Simulation summary

r2SCAN+rVV10 run on hydroxylated m-ZrO₂(1̄11) with 4.5 bridging OH/nm², reaction O-H* + MoCl5 → O-MoCl4* + HCl at a full inhibitor layer of acetylacetone (enol) (bound by Hacac + OH* → C5H7O2* + H2O; 3.0 per nm²), 1.33 nm² supercell (remark: an unconfirmed saddle) finished: reacting H-Cl distance at the transition state = 1.41 Å, reacting Mo-O distance at the transition state = 1.81 Å, reacting O-H distance at the transition state = 1.39 Å, reacting Mo-Cl distance at the transition state = 2.64 Å
harmonic transition-state theory on r2SCAN+rVV10//rev-vdW-DF2 run on CH₃C* → CH₂C* + H* on N/Ti-terminated TiN(100) (remark: the same calculation in rev-vdW-DF2 missed its lab check on barriers; the saddle has no imaginary mode on a rigid slab) finished: log10 of the forward rate constant in s⁻¹ (200 °C) = 3.1, log10 of the forward rate constant in s⁻¹ (300 °C) = 4.7, log10 of the forward rate constant in s⁻¹ (400 °C) = 5.8, log10 of the backward rate constant in s⁻¹ (300 °C, per site at unit coverages) = 8.2
PBEsol run on wurtzite-type ZnO, (0001) epitaxial film, in-plane biaxial strain +1% (remark: not checked against measurements) finished: lattice constant a = 3.261 Å, lattice constant c = 5.161 Å
rev-vdW-DF2 run on CHCHCCH(ads) on Rh(211) (remark: this method missed its lab check) finished: formation energy (against CH4(g) and H2(g)) = 3.51 eV
ωB97M-V//r2SCAN+rVV10 run on OH adsorbed on α-cristobalite SiO2(101) with 2.4 OSiMe3 and 2.4 OH per nm², coverage 0.61 per nm², reacted: OH2 (with H from the surface, unbound) (remark: not checked against measurements; one of several forms of this termination; other products may be lower) finished: reactive adsorption energy from the gas (negative if exothermic) = -1.39 eV
r2SCAN + SOC run on Ag₃Al₂La in P6/mmm, no. 191, r2SCAN-optimized geometry finished: product ρλ of resistivity and mean free path (constant mean free path, along a) = 16.8 ×10⁻¹⁶ Ω m², product ρλ of resistivity and mean free path (constant mean free path, along c) = 11.6 ×10⁻¹⁶ Ω m², product ρλ of resistivity and mean free path (constant mean free path, from the conductivity's mean over directions) = 14.6 ×10⁻¹⁶ Ω m²
B2GP-PLYP-D3(BJ)//ωB97X-D3(BJ) run on gas-phase dissociative ionization e⁻ + In(C5Me5)Me2 → InMe2⁺ + C5Me5 + 2 e⁻ (remark: not checked against measurements) finished: thermochemical threshold energy at 0 K = 8.26 eV
RPBE on r2SCAN+rVV10 geometries run on one Na atom on free-standing graphene with a divacancy whose 4 rim atoms are replaced by N and O in turn (remark: not checked against measurements; leaving the opening costs more) finished: barrier to pass through the sheet from where it lands = 1.27 eV
r2SCAN+rVV10 run on polar o-HfO₂ with 6.25% of the cations replaced by Sn, (001)-oriented film, ε = -2% (biaxial), one Hf₃₀Sn₂O₆₄ special quasirandom structure, monodomain, x1 along the long cell axis, x3 along P referenced to fluorite (remark: not checked against measurements) finished: elastic constant C11 = 473 GPa, elastic constant C22 = 426 GPa, elastic constant C33 = 437 GPa, elastic constant C23 = 155 GPa, elastic constant C13 = 142 GPa, elastic constant C12 = 205 GPa
r2SCAN+rVV10 run on Si(110), with one F on each top Si atom, etch step (*Si)(*SiF)2SiF + HF(g) → (*SiF)2SiF2 + *SiH (HF breaking the Si-Si back bond), 1.25 nm² cell (remark: not checked against measurements) finished: adsorption energy before reaction (negative if bound) = -0.29 eV, reaction energy (from the separated reactants to the product) = -0.88 eV
r2SCAN run on Cu in Fm-3m, Si-H pair (Si on Cu's site and interstitial H), 108-site supercell, 2.19 Å apart, sharing 4 host neighbours, H beside 5 Cu finished: shortest H-Cu distance = 1.65 Å
PBE0-D3(BJ)//ωB97X-D3(BJ) run on gas-phase ion-pair dissociation e⁻ + SiHBrI₂ → SiHI₂⁺ + Br⁻ + e⁻ (remark: not checked against measurements) finished: thermochemical threshold energy at 0 K = 7.87 eV
r2SCAN+rVV10 run on one Re atom on free-standing pristine monolayer 1H-MoS2, at the transition state for passing through (remark: the top is a crossing of two electronic states) finished: distance from the sheet's mid-plane = 0.09 Å, Bader charge of Re = 0.80 e, Hirshfeld moment of Re = 0.03 μB, net spin moment = 1 μB, shortest Re-S distance = 2.37 Å, shortest Re-Mo distance = 2.38 Å
r2SCAN run on Zr5AlSb3 in P63/mcm, r2SCAN structure finished: ballistic conductance per area (across the (0001) plane) = 0.254 ×10¹⁵ S/m², ballistic conductance per area (across the (10-10) plane) = 0.235 ×10¹⁵ S/m², ballistic conductance per area (across the (11-20) plane) = 0.233 ×10¹⁵ S/m², ballistic conductance per area (across the (10-11) plane) = 0.253 ×10¹⁵ S/m²
r2SCAN run on amorphous Ga2O3, O atom (bonded to 3 Ga; 2.90 Å from the defect) at an O vacancy holding one H (charge +1; as H on metal; the missing O was bonded to 3 Ga; nearest metals Ga at 1.9 Å, Ga at 2.2 Å, Ga at 2.3 Å, Ga at 3.3 Å and Ga at 3.7 Å) (remark: not checked against measurements; a learned potential made the glass; without the cell's charged background, about 0.2 eV higher per unit of positive charge; with the core hole its sign may differ) finished: initial-state O 1s binding-energy shift (relative to its element's mean in the defect-free film) = -0.05 eV, initial-state O 1s binding-energy shift (relative to the same atom without the defect) = -0.33 eV
r2SCAN + Boltzmann transport with a constant relaxation time run on Ca₂GeIn₂Sr in Cmcm, no. 63, r2SCAN-relaxed structure, a < b < c (remark: this method missed its lab check on Hall coefficients for a constant mean free path; so anisotropic that a polycrystal's value can lie far from the mean) finished: ordinary weak-field Hall coefficient at 295 K (negative if electron-like) (field along a) = 18.1 ×10⁻¹⁰ m³/C, ordinary weak-field Hall coefficient at 295 K (negative if electron-like) (field along b) = -4.32 ×10⁻¹⁰ m³/C, ordinary weak-field Hall coefficient at 295 K (negative if electron-like) (field along c) = -11.6 ×10⁻¹⁰ m³/C, ordinary weak-field Hall coefficient at 295 K (negative if electron-like) (averaged over directions) = 0.733 ×10⁻¹⁰ m³/C
ωB97M-V/SMD//B3LYP-D4 with 12 explicit outer waters run on monoanion [VO₂(C₂H₃O₂)(OH)]⁻ in water solution, tetrahedral, singlet, ligand bound by 1 carboxyl O; ligand, in any protonation state: acetate finished: total intrinsic atomic orbital charge on the outer waters = -0.21 e
r2SCAN run on a-InGaZnO₄ (low density, 4.75 g/cc), O atom (bonded to 1 In and 3 Zn; 3.36 Å from the defect) at an O vacancy (charge 0; the missing O was bonded to 2 In, 1 Ga and 1 Zn; nearest metals Zn at 1.8 Å, Ga at 1.9 Å, In at 2.6 Å, In at 2.6 Å and Ga at 3.3 Å) (remark: such values missed their lab check; a learned potential made the glass) finished: quadrupole coupling C_Q of ¹⁷O = -2.10 MHz, field-gradient asymmetry η = 0.04
ωB97M-V//ωB97X-D3(BJ) run on oxidative addition CuI(g) + H₂(g) → CuH₂I(g) (remark: this method missed its lab check on activation energies) finished: activation enthalpy at 298 K (from separated reactants, triplet path) = 328.5 kJ/mol
PBE0-D3(BJ)/SMD//B3LYP-D4 run on aqueous-phase hydrolysis of the Si-O linkage by H₃O⁺ in the Si(OH)₃-OSi(OH)₃ cluster representing SiO₂, 2 additional explicit water molecules, 1 M etchant, associative mechanism (remark: this method missed its lab check; probably too high, as the hydronium must stay beside the bond) finished: Gibbs energy of the reactant complex relative to the separated reactants (25 °C) = 11.2 kJ/mol, Gibbs energy of the intermediate relative to the separated reactants (adduct, 25 °C) = 81.9 kJ/mol, Gibbs energy of the second transition state relative to the separated reactants (Si-O breaks and H transfer, 25 °C) = 85.4 kJ/mol, Gibbs energy of the product complex relative to the separated reactants (25 °C) = 33.7 kJ/mol
r2SCAN+rVV10 run on initially bare Si0.5Ge0.5(100), with buckled dimers (p(2×2)), after adsorbing 4.9 F per nm², reaction 1/2 F2(g) → F(surface), 1.23 nm² surface cell (remark: this method missed its lab check on metals; a rebuilt layer, which a real surface needn't reach; one random arrangement of the alloy) finished: mean reaction energy (from zero up to this coverage) = -4.49 eV, mean reaction energy (from 3.3 per nm² up to this coverage) = -4.12 eV
HSE06 run on GaN, (V_{Ga}–B_{Ga}) defect complex, charge -2, spin 1/2, about C1 symmetry, nucleus: Ga with 4 N at 1.93 to 1.99 Å, 1.99 Å from the atom with the most spin (remark: the isotropic part lacks core polarization) finished: isotropic ⁶⁹Ga hyperfine coupling a = -101 MHz, axial ⁶⁹Ga hyperfine coupling b (A∥ = a + 2b) = -1.83 MHz
optB88-vdW//rev-vdW-DF2 run on C5H5* → cyclo[CCHCHCHCH]* + H* on Ni/Si-terminated NiSi(111) (remark: not checked against measurements) finished: reaction energy (each species adsorbed separately) = 0.28 eV
B3LYP-D4/C-PCM with no outer waters run on [CuF₃]²⁻ in aqueous solution, distorted T-shaped, singlet finished: zero-point energy = 8.4 kJ/mol, harmonic wavenumber of the symmetric stretch of the bonds to Cu = 377 cm-1, coordination number of Cu = 3
ωB97M-V/SMD//B3LYP-D4 run on aqueous cleavage of the Si-Si bond of Si(SiH3)(CH3)(OH)-SiH3 (a cluster model of silicon with carbon) by HF, 3 additional explicit water molecules, 1 M etchant, associative mechanism (remark: this method missed its lab check) finished: Gibbs energy barrier at 25 °C (largest rise from the reactants or any minimum reached first) = 83.5 kJ/mol, log10 of the Eyring rate per bond in s⁻¹ (25 °C, 1 mol/L of etchant) = -1.8, log10 of the second-order Eyring rate constant per bond in L mol⁻¹ s⁻¹ (25 °C, dilute limit) = -1.8
PBEsol on rescaled r2SCAN geometries (VASP) run on GaAs in F-43m, Mg on Ga's site at the antiphase boundary on (110), after sliding sideways from the ideal structure, charge -1, relative to its site in the bulk (remark: not checked against measurements; the reference site may not be converged) finished: site energy (0.9 Å from the fault's middle, beside 1 Ga and 3 As) = 0.524 eV, site energy (3.0 Å from the fault's middle, beside 4 As) = -0.098 eV
r2SCAN run on ZnO (P63mc) with Zr on 6.25% of the Zn sites (2.6×10²¹ cm⁻³), periodic array of neutral dopants, at the undoped r2SCAN lattice, no spin-orbit coupling (remark: not checked against measurements) finished: Fermi level above the conduction band edge (undoped host with as many electrons in rigid bands) = 2.400 eV, density of states at the Fermi level (undoped host with as many electrons in rigid bands) = 5.1e+21 per eV per cm³
RPBE//rev-vdW-DF2 run on *Nb(CH₃)₂Cl₂ → *Nb(CH₃)Cl₂ + *CH₃ on the Si-terminated (101̄2) facet of NbSi₂ (remark: this method puts whole depositions too far uphill; the surface itself rearranges) finished: reaction energy (each species adsorbed separately) = -1.37 eV
r2SCAN-D4//ωB97X-D3(BJ) run on gas-phase dissociative electron attachment e⁻ + MnMe(CO)4 → Mn(CO)4 + CH3⁻ (remark: not checked against measurements; a ground state's spin is unsure) finished: thermochemical threshold energy at 0 K = 2.18 eV
r2SCAN-D4//ωB97X-D3(BJ) run on gaseous TeHF, name: fluorohydridotellurium (remark: this method's mean absolute error is over its lab check's limit) finished: adiabatic electron affinity = 1.33 eV
harmonic transition-state theory on optB88-vdW//rev-vdW-DF2 run on AlH(CH₃)F* → Al(CH₃)F* + H* on the Al-terminated RuAl(100) surface (remark: the same calculation in rev-vdW-DF2 missed its lab check on barriers) finished: log10 of the forward rate constant in s⁻¹ (200 °C) = 3.5, log10 of the forward rate constant in s⁻¹ (300 °C) = 5.4, log10 of the forward rate constant in s⁻¹ (400 °C) = 6.6, log10 of the backward rate constant in s⁻¹ (300 °C, per site at unit coverages) = 11.2, log10 of the reaction probability per collision from the gas (300 °C) = 0.0
PBE0-D3(BJ) run on gas-phase reaction SnH3(iBu) → SnH2 + isobutane (remark: not checked against measurements) finished: activation enthalpy at 298 K (one step) = 215.1 kJ/mol, activation entropy at 298 K and 1 bar (one step) = 3 J/(mol K)